LAK gives rhombohedral Ge2 Mo3 V3 (space group R32, #155) a density of states within about 0.2 eV of the Fermi level of 0.411 states/eV per atom.
LDA (VWN) gives tetragonal In1 Mg2 Sr1 Zn1 (space group I4mm, #107) a density of states within about 0.2 eV of the Fermi level of 0.634 states/eV per atom.
r2SCAN+rVV10 gives Mn2FeNi (space group Pmm2) (at 4 GPa) a density of states within about 0.2 eV of the Fermi level of 1.026 states/eV per atom and a mean Fermi velocity of 2.351 10⁵ m/s.
DFT-PBEsol predicts that rhombohedral Ga1 Sr1 Zn2 (space group R-3m, #166) has a density of states within about 0.2 eV of the Fermi level of 0.523 states/eV per atom, a mean Fermi velocity of 6.111 10⁵ m/s, a shear modulus (Hill average) of 22.21 GPa, a Young's modulus (Hill average) of 57.49 GPa, a Poisson's ratio (Hill average) of 0.294 and a longitudinal speed of sound in a polycrystal of 3.750 km/s.
LDA (VWN) predicts that orthorhombic Au3 Pd2 (space group Immm, #71) has a density of states within about 0.2 eV of the Fermi level of 0.423 states/eV per atom.
DFT-PBEsol predicts that TiNb2Si2 (space group P4/mbm) has a density of states within about 0.2 eV of the Fermi level of 0.277 states/eV per atom, a shear modulus (Hill average) of 132.2 GPa, a Young's modulus (Hill average) of 323.0 GPa, an elastic constant C11 of 366.0 GPa, an elastic constant C12 of 102.4 GPa and an elastic constant C13 of 120.3 GPa.
r2SCAN+D3(BJ) predicts that monoclinic Ir1 Se4 Sn1 (space group C2/m, #12) has a density of states within about 0.2 eV of the Fermi level of 0.625 states/eV per atom.
hybrid DFT (HSE06) gives monoclinic C2 Mo2 Ta1 V1 (space group Cm, #8) (in the unit cell of Ti2TaVC2) a density of states within about 0.2 eV of the Fermi level of 0.414 states/eV per atom.
hybrid DFT (HSE06) gives orthorhombic La1 Pt2 Y1 (space group Amm2, #38) ((001) biaxial strain, ε = -0.8%) a density of states within about 0.2 eV of the Fermi level of 0.564 states/eV per atom, a mean Fermi velocity of 5.393 10⁵ m/s, an energy relative to the unstrained cell of 1.375 meV/atom and a mean in-plane stress, positive in tension of -1.032 GPa.
OFR2 predicts that orthorhombic Ni2 Pd1 Pt1 V2 (space group Pmm2, #25) (-1.5% biaxial strain parallel to (100), zero out-of-plane strain) has a density of states within about 0.2 eV of the Fermi level of 0.806 states/eV per atom, an energy relative to the unstrained cell of 10.65 meV/atom and a mean in-plane stress, positive in tension of -9.123 GPa.
HSE03 predicts that trigonal Se2 Te4 Ti3 (space group P-3m1, #164) has a density of states within about 0.2 eV of the Fermi level of 0.330 states/eV per atom.
DFT (r2SCAN) predicts that rhombohedral Ag4 Sb2 Sr1 (space group R-3m, #166) ([11-20] axis strained uniaxially by +1%) has a density of states within about 0.2 eV of the Fermi level of 0.123 states/eV per atom, an energy relative to the unstrained cell of 0.197 meV/atom and a uniaxial stress, positive in tension of 0.356 GPa.
DFT (r2SCAN) predicts that SnGe3 (space group R3m) (+0.5% biaxial strain in the (0001) plane) has a density of states within about 0.2 eV of the Fermi level of 0.041 states/eV per atom, an energy relative to the unstrained cell of 0.555 meV/atom and a mean in-plane stress, positive in tension of 0.688 GPa.
DFT (r2SCAN) predicts that L12 Ni3Ge ((111) biaxial strain, ε = -4.5%) (remark: doubtful: the average over energy may be far from the value at the Fermi level itself, and can even change the other way) has a density of states within about 0.2 eV of the Fermi level of 0.522 states/eV per atom.
MS-B86bl gives trigonal Cu3 Hf1 Ti2 (space group P-3m1, #164) a density of states within about 0.2 eV of the Fermi level of 0.642 states/eV per atom, a spin polarisation near the Fermi level of 8.82 % and a largest spin moment on one atom of 0.844 μB.
HSE12s gives Pd2RhIn3 (space group P-3m1) a density of states within about 0.2 eV of the Fermi level of 0.410 states/eV per atom, a shear modulus (Hill average) of 31.91 GPa, a Young's modulus (Hill average) of 89.14 GPa, an elastic constant C11 of 211.3 GPa, an elastic constant C12 of 111.6 GPa and an elastic constant C13 of 106.9 GPa.